Calculated properties

- Ta2N (space group P-31m), Ar migration by the interstitial mechanism, in the fastest direction, within the (001) plane, under 1 bar of Ar, as if the solution stayed dilute and no compound formed: r2SCAN+rVV10 + harmonic transition-state theory on rescaled r2SCAN geometries and vibrations (remark: not checked against measurements; the lowest interstitial has a host atom off its site, which may take a high barrier to reach; in the undisturbed crystal it would dissolve less, bind to vacancies more strongly and perhaps move faster; the small cell strains the saddle, raising its energy) log₁₀ of the permeability Φ (atoms m⁻¹ s⁻¹) at 100 °C -156.5, log₁₀ of the permeability Φ (atoms m⁻¹ s⁻¹) at 400 °C -80.2, log₁₀ of the permeability Φ (atoms m⁻¹ s⁻¹) at 800 °C -44.9
- CoSi (space group P213), Br migration by the interstitial mechanism, on the way Br takes a site of Co and pushes that atom out, under 1 bar each of HBr and H2, as if the solution stayed dilute and no compound formed: r2SCAN+rVV10 + harmonic transition-state theory on rescaled r2SCAN geometries and vibrations (remark: not checked against measurements; the small cell strains the interstitial, raising its energy; the small cell strains the saddle, raising its energy; one saddle of the network is mostly a move of host atoms, with an assumed prefactor; an unconverged hop may be higher) log₁₀ of the permeability Φ (atoms m⁻¹ s⁻¹) at 100 °C -153.9, log₁₀ of the permeability Φ (atoms m⁻¹ s⁻¹) at 400 °C -78.0, log₁₀ of the permeability Φ (atoms m⁻¹ s⁻¹) at 800 °C -42.8
- HfN (space group Fm-3m), interstitial P (P_i) diffusion, ground state P on a N site with the N atom pushed out, 1 bar P2, dilute limit, no compound formation: r2SCAN + harmonic transition-state theory (remark: not checked against measurements; the small cell strains the interstitial, raising its energy; the small cell strains the saddle, raising its energy) log₁₀ of the permeability Φ (atoms m⁻¹ s⁻¹) at 100 °C -96.8, log₁₀ of the permeability Φ (atoms m⁻¹ s⁻¹) at 400 °C -45.7, log₁₀ of the permeability Φ (atoms m⁻¹ s⁻¹) at 800 °C -21.9
- WC (space group P-6m2), O migration by the interstitial mechanism, in the fastest direction, nearly isotropic, under 1 bar of O2, as if the solution stayed dilute and no compound formed: RPBE + harmonic transition-state theory on rescaled r2SCAN geometries and vibrations (remark: not checked against measurements; a lower path may have been missed) log₁₀ of the permeability Φ (atoms m⁻¹ s⁻¹) at 100 °C -53.3, log₁₀ of the permeability Φ (atoms m⁻¹ s⁻¹) at 400 °C -21.4, log₁₀ of the permeability Φ (atoms m⁻¹ s⁻¹) at 800 °C -6.6
- Ti2N (space group P4_2/mnm), interstitial S (S_i) diffusion, S on the N site with that atom kicked out in the ground state, along the fastest diffusion direction, [001], at 1 bar S2, assuming a dilute solution and no compound formation: RPBE + harmonic transition-state theory on rescaled r2SCAN geometries and vibrations (remark: not checked against measurements; the lowest interstitial has a host atom off its site, which may take a high barrier to reach; in the undisturbed crystal it would dissolve less, bind to vacancies more strongly and perhaps move faster; one saddle of the network is mostly a move of host atoms, with an assumed prefactor; reaching this path from the most stable site may cost more) log₁₀ of the permeability Φ (atoms m⁻¹ s⁻¹) at 400 °C 13.9, log₁₀ of the permeability Φ (atoms m⁻¹ s⁻¹) at 800 °C 15.0
- NiSi (space group Pnma), Br migration by the interstitial mechanism, at rest Br takes a site of Si and pushes that atom out, in the fastest direction, along [010], under 1 bar each of HBr and H2, as if the solution stayed dilute and no compound formed: PBEsol + harmonic transition-state theory on rescaled r2SCAN geometries and vibrations (remark: not checked against measurements; the small cell strains the interstitial, raising its energy; the small cell strains the saddle, raising its energy; one saddle of the network is mostly a move of host atoms, with an assumed prefactor; reaching this path from the most stable site may cost more) log₁₀ of the permeability Φ (atoms m⁻¹ s⁻¹) at 100 °C -87.9, log₁₀ of the permeability Φ (atoms m⁻¹ s⁻¹) at 400 °C -41.2, log₁₀ of the permeability Φ (atoms m⁻¹ s⁻¹) at 800 °C -19.5
- NiSi2 (space group Fm-3m), interstitial N (N_i) diffusion, exposed to N2 at 1 bar, extrapolated from infinite dilution, ignoring compound formation: r2SCAN + harmonic transition-state theory (remark: not checked against measurements) log₁₀ of the permeability Φ (atoms m⁻¹ s⁻¹) at 100 °C -6.7, log₁₀ of the permeability Φ (atoms m⁻¹ s⁻¹) at 400 °C 4.8, log₁₀ of the permeability Φ (atoms m⁻¹ s⁻¹) at 800 °C 10.0
- Nb2N (space group P-31m), interstitial C (C_i) diffusion, ground state C_N with the N atom pushed out, fast direction lying in (001), p(CH4) = p(H2) = 1 bar, infinite dilution, compound formation suppressed: r2SCAN + harmonic transition-state theory (remark: not checked against measurements; the lowest interstitial has a host atom off its site, which may take a high barrier to reach; in the undisturbed crystal it would dissolve less, bind to vacancies more strongly and perhaps move faster; reaching this path from the most stable site may cost more; beyond the dilute limit, so only a formal value) log₁₀ of the permeability Φ (atoms m⁻¹ s⁻¹) at 100 °C -19.0, log₁₀ of the permeability Φ (atoms m⁻¹ s⁻¹) at 400 °C 1.7, log₁₀ of the permeability Φ (atoms m⁻¹ s⁻¹) at 800 °C 11.6
- TaN (space group P-62m), interstitial P (P_i) diffusion, parallel to [001], the direction of highest diffusivity, in 1 bar PH3 + 1 bar H2, treated as a dilute solid solution with no compound phases, at equilibrium P replaces one N and pushes it off its site: r2SCAN+rVV10 + harmonic transition-state theory on rescaled r2SCAN geometries and vibrations (remark: not checked against measurements; the small cell strains the interstitial, raising its energy; the small cell strains the saddle, raising its energy; one saddle of the network is mostly a move of host atoms, with an assumed prefactor; a lower path may have been missed) log₁₀ of the permeability Φ (atoms m⁻¹ s⁻¹) at 100 °C -105.3, log₁₀ of the permeability Φ (atoms m⁻¹ s⁻¹) at 400 °C -48.5, log₁₀ of the permeability Φ (atoms m⁻¹ s⁻¹) at 800 °C -22.0
- MoSi2 (space group I4/mmm), interstitial P (P_i) diffusion, phosphorus substitutes for and ejects a lattice silicon atom during migration, along [001], where diffusion is fastest, exposed to PH3 and H2 at 1 bar each, hypothetical dilute solid solution with no compound formed: r2SCAN + harmonic transition-state theory (remark: not checked against measurements) log₁₀ of the permeability Φ (atoms m⁻¹ s⁻¹) at 100 °C -70.1, log₁₀ of the permeability Φ (atoms m⁻¹ s⁻¹) at 400 °C -28.2, log₁₀ of the permeability Φ (atoms m⁻¹ s⁻¹) at 800 °C -8.6
- NbAl3 (space group I4/mmm), interstitial B (B_i) diffusion, fast-diffusion direction, little anisotropy, B2H6/H2 atmosphere at 1 bar per gas, dilute-limit model excluding compound formation: PBEsol + harmonic transition-state theory on rescaled r2SCAN geometries and vibrations (remark: not checked against measurements) log₁₀ of the permeability Φ (atoms m⁻¹ s⁻¹) at 100 °C -21.4, log₁₀ of the permeability Φ (atoms m⁻¹ s⁻¹) at 400 °C 0.5, log₁₀ of the permeability Φ (atoms m⁻¹ s⁻¹) at 800 °C 10.8
- CoSi2 (space group Fm-3m), interstitial H (H_i) diffusion, tunneling neglected, 1 bar H2, assuming a dilute solution and no compound formation: RPBE + harmonic transition-state theory on rescaled r2SCAN geometries and vibrations (remark: not checked against measurements) log₁₀ of the permeability Φ (atoms m⁻¹ s⁻¹) at 100 °C 3.1, log₁₀ of the permeability Φ (atoms m⁻¹ s⁻¹) at 400 °C 10.2, log₁₀ of the permeability Φ (atoms m⁻¹ s⁻¹) at 800 °C 13.5
- TaB2 (space group P6/mmm), interstitial F (F_i) diffusion, 1 bar F2 atmosphere, fastest transport direction, lying in the (001) plane, ideal dilute solution assumed, compound formation excluded: RPBE + harmonic transition-state theory on rescaled r2SCAN geometries and vibrations (remark: not checked against measurements; the real crystal is probably full of vacancies, unlike this ideal one) log₁₀ of the permeability Φ (atoms m⁻¹ s⁻¹) at 100 °C -37.3, log₁₀ of the permeability Φ (atoms m⁻¹ s⁻¹) at 400 °C -12.9, log₁₀ of the permeability Φ (atoms m⁻¹ s⁻¹) at 800 °C -1.5
- Ta (space group Im-3m), interstitial N (N_i) diffusion, exposed to N2 at 1 bar, extrapolated from infinite dilution, ignoring compound formation: PBEsol + harmonic transition-state theory on rescaled r2SCAN geometries and vibrations (remark: the same calculation in r2SCAN missed its lab check on diffusivities; beyond the dilute limit, so only a formal value) log₁₀ of the permeability Φ (atoms m⁻¹ s⁻¹) at 100 °C 35.1, log₁₀ of the permeability Φ (atoms m⁻¹ s⁻¹) at 400 °C 27.5, log₁₀ of the permeability Φ (atoms m⁻¹ s⁻¹) at 800 °C 24.1
- Ni2Al3 (space group P-3m1), interstitial Cl (Cl_i) diffusion, 1 bar Cl2 atmosphere, fastest transport direction, lying in the (001) plane, ideal dilute solution assumed, compound formation excluded: r2SCAN+rVV10 + harmonic transition-state theory on rescaled r2SCAN geometries and vibrations (remark: not checked against measurements; the lowest interstitial has a host atom off its site, which may take a high barrier to reach; in the undisturbed crystal it would dissolve less, bind to vacancies much more strongly and perhaps move faster; one hop wasn't confirmed by a DFT saddle, so a barrier may be higher; reaching this path from the most stable site may cost more) log₁₀ of the permeability Φ (atoms m⁻¹ s⁻¹) at 100 °C -21.8, log₁₀ of the permeability Φ (atoms m⁻¹ s⁻¹) at 400 °C -4.1, log₁₀ of the permeability Φ (atoms m⁻¹ s⁻¹) at 800 °C 4.2
- RuO2 (space group P42/mnm), He migration by the interstitial mechanism, in the fastest direction, along [001], under 1 bar of He, as if the solution stayed dilute and no compound formed: r2SCAN + harmonic transition-state theory (remark: not checked against measurements; run without spin, though r2SCAN would give the crystal moments; rough, as the barrier is comparable to kT) log₁₀ of the permeability Φ (atoms m⁻¹ s⁻¹) at 100 °C -15.4, log₁₀ of the permeability Φ (atoms m⁻¹ s⁻¹) at 400 °C -1.5, log₁₀ of the permeability Φ (atoms m⁻¹ s⁻¹) at 800 °C 4.9